First-principles data

[vdW-DF-C09] triclinic Zr2TaNb5Se12 (P1) (remark: doubtful: it includes the strain energy of another functional's geometry): formation energy per atom = -0.89 eV atom⁻¹
[DFT-PBEsol] monoclinic Al4CoNi (P2/m): density of electronic states g(E) within roughly 0.4 eV on either side of the Fermi level = 0.292 states/eV per atom, highest Γ-point phonon frequency of the simulation cell = 458.8 cm^-1
[DFT (r2SCAN)] rhombohedral Na3MoO3F3 (R3), -3% (0001) biaxial strain: energy difference ΔE with respect to the unstrained lattice = 8.031 meV per atom, direction-averaged in-plane stress σip (positive for tension) = -3.342 GPa
[PET-MAD-S 1.6 (machine-learned potential)] orthorhombic AlB2PAs2 (Imm2), at 5 gigapascals: mean atomic volume = 15.0 Å3/atom